{"formula": "Mg₂InBi", "sg": "Pmmn, no. 59", "xc": "HSE", "remark": "doubtful", "average DOS within approximately ±0.2 eV of the Fermi level [states/eV per atom]": 0.373}
{"formula": "MnFe₃Co", "sg": "Cm, no. 8", "xc": "r²SCAN", "average DOS within approximately ±0.2 eV of the Fermi level [states/eV per atom]": 0.515, "spin polarization ratio near the Fermi energy [%]": -47.13, "maximum spin magnetic moment on a single atom [μ_B]": 3.507}
{"formula": "ZrAu₂Ga (110) surface", "sg": "Fm-3m, no. 225", "case": "film thickness 9.3 Å", "xc": "HSE", "average DOS within approximately ±0.2 eV of the Fermi level [states/eV per atom]": 0.554}
{"formula": "Be₂Hf (11-20) surface", "sg": "P6/mmm, no. 191", "case": "film thickness 7.5 Å", "xc": "GGA-PBEsol", "average DOS within approximately ±0.2 eV of the Fermi level [states/eV per atom]": 0.991}
{"formula": "Fe₄Co₃PtNi₂ (110) surface", "sg": "P4mm, no. 99", "case": "film thickness 4.0 Å", "xc": "HSE", "average DOS within approximately ±0.2 eV of the Fermi level [states/eV per atom]": 0.193, "spin polarization ratio near the Fermi energy [%]": -13.27, "maximum spin magnetic moment on a single atom [μ_B]": 3.385}
{"formula": "Nb5Mo", "sg": "P4/mmm", "case": "(110) surface, 6.9 Å film", "xc": "r²SCAN", "average DOS within approximately ±0.2 eV of the Fermi level [states/eV per atom]": 1.042}
{"formula": "NbPtSi", "sg": "Pnma", "case": "(001) surface, 7.4 Å film", "xc": "LDA", "average DOS within approximately ±0.2 eV of the Fermi level [states/eV per atom]": 0.794}
{"formula": "Sc5RhAu4", "sg": "P4/mmm", "case": "(110) surface, 9.4 Å film", "xc": "r2SCAN+SOC", "remark": "doubtful", "average DOS within approximately ±0.2 eV of the Fermi level [states/eV per atom]": 0.690}
{"formula": "IrIn₂", "case": "thin (110)-oriented layer, approximately 9 Å thick, with Sn on the outermost In sites", "xc": "HSE", "remark": "doubtful", "average DOS within approximately ±0.2 eV of the Fermi level [states/eV per atom]": 0.417}
{"formula": "Nb₂Ru₃In (110) surface", "sg": "P4/mmm, no. 123", "case": "film thickness 4.5 Å", "xc": "r²SCAN", "average DOS within approximately ±0.2 eV of the Fermi level [states/eV per atom]": 0.807}
{"formula": "MgPtPdAl (110) surface", "sg": "F-43m, no. 216", "case": "film thickness 13.1 Å", "xc": "GGA-PBEsol", "average DOS within approximately ±0.2 eV of the Fermi level [states/eV per atom]": 0.424}
{"formula": "TiV₂ (10-10) surface", "sg": "P6₃/mmc, no. 194", "case": "film thickness 8.7 Å", "xc": "HSE", "average DOS within approximately ±0.2 eV of the Fermi level [states/eV per atom]": 0.809}
{"formula": "Ca5Mg", "sg": "P4/mmm", "case": "(110) surface, 8.4 Å film", "xc": "rMS-RPBEl", "average DOS within approximately ±0.2 eV of the Fermi level [states/eV per atom]": 0.988}
{"formula": "HgSnBi2", "case": "(11-20) film, about 9 Å thick ({110} on the underlying cubic axes)", "xc": "HISS", "remark": "doubtful", "average DOS within approximately ±0.2 eV of the Fermi level [states/eV per atom]": 0.502}
{"formula": "TaNbN (10-10) surface", "sg": "P-3m1, no. 164", "case": "film thickness 10.7 Å", "xc": "r²SCAN", "average DOS within approximately ±0.2 eV of the Fermi level [states/eV per atom]": 0.622}
{"formula": "YbNi₄P₂ (001) surface", "sg": "P4₂/mnm, no. 136", "case": "film thickness 3.5 Å", "xc": "GGA-PBEsol", "average DOS within approximately ±0.2 eV of the Fermi level [states/eV per atom]": 1.654}
{"formula": "Zr₂S (11-20) surface", "sg": "P-3m1, no. 164", "case": "film thickness 10.6 Å", "xc": "r²SCAN", "average DOS within approximately ±0.2 eV of the Fermi level [states/eV per atom]": 0.727}
{"formula": "NbPt₆Ni₂ (100) surface", "sg": "C2/m, no. 12", "case": "film thickness 5.5 Å", "xc": "HSE12s", "average DOS within approximately ±0.2 eV of the Fermi level [states/eV per atom]": 0.553}
{"formula": "Sr₆ZnBi₂", "sg": "P-62m, no. 189", "xc": "LDA", "average DOS within approximately ±0.2 eV of the Fermi level [states/eV per atom]": 0.585}
{"formula": "SrRhGa (101) surface", "sg": "P4/nmm, no. 129", "case": "film thickness 15.0 Å", "xc": "r²SCAN", "average DOS within approximately ±0.2 eV of the Fermi level [states/eV per atom]": 0.512}
{"formula": "CaCu4P2", "sg": "P42/mnm", "case": "(001) surface, 9.4 Å film", "xc": "SOGGA", "average DOS within approximately ±0.2 eV of the Fermi level [states/eV per atom]": 0.191}
{"formula": "Ca3Pt4Ga2", "sg": "C2/m", "case": "(110) surface, 7.8 Å film", "xc": "HSE", "remark": "doubtful", "average DOS within approximately ±0.2 eV of the Fermi level [states/eV per atom]": 0.352}
{"formula": "UCuC₂", "sg": "P4/nmm, no. 129", "xc": "GGA-PBEsol", "average DOS within approximately ±0.2 eV of the Fermi level [states/eV per atom]": 0.790, "spin polarization ratio near the Fermi energy [%]": 51.21, "maximum spin magnetic moment on a single atom [μ_B]": 0.586}
{"formula": "Ba₃Sr₄", "sg": "I4/mmm, no. 139", "xc": "r2SCAN+D4", "average DOS within approximately ±0.2 eV of the Fermi level [states/eV per atom]": 1.359}